Calculated properties

r²SCAN predicts that the (116) surface of La2CoO4 (I4/mmm) has a surface energy of 0.86 J/m2.

r²SCAN gives Sc3Rh5B2(110) surface (P4/mbm) a surface energy of 2.24 J/m2.

GGA-PBEsol predicts that LaHf6N9(0001) surface (P-31m) has a surface energy of 0.88 J/m2.

r2SCAN+rVV10 gives the (10-10) surface of CaTe (P63/mmc) a surface energy of 0.61 J/m2.

r²SCAN gives ordered GeTe0.4S1.6(312) surface (I-4) a surface energy of 0.44 J/m2.

r²SCAN predicts that the (013) surface of Ag2BiCl2F3 (P-1) has a surface energy of 0.19 J/m2.

r²SCAN predicts that the (101) surface of YCoSi2 (Cmcm) (no spin) has a surface energy of 1.65 J/m2.

r²SCAN gives the (10-14) surface of ZrSeS (P-3m1) a surface energy of 0.41 J/m2.

r²SCAN gives (NH4)3MgZn4Ga2F15(001) surface (C2) a surface energy of 0.45 J/m2.

r²SCAN gives BaSrZrTiN4(001) surface (P4mm) (remark: may be polar) a surface energy of 0.62 J/m2.

r²SCAN predicts that AuCd-type MoPt(100) surface has a surface energy of 2.50 J/m2.

r2SCAN+rVV10 gives Ag2HgSnSe3S(110) surface (Cm) a surface energy of 0.39 J/m2.

r²SCAN predicts that YAuGe(10-13) surface (P63mc) has a surface energy of 1.25 J/m2.

r²SCAN gives the (0001) surface of Ni3ReTe8 (P-3m1) a surface energy of 0.12 J/m2.

r²SCAN predicts that Ba2FeO4(001) surface (I4/mmm) has a surface energy of 0.37 J/m2.

r²SCAN gives the (10-1) surface of Sc3SbSe2 (C2/c) a surface energy of 0.47 J/m2.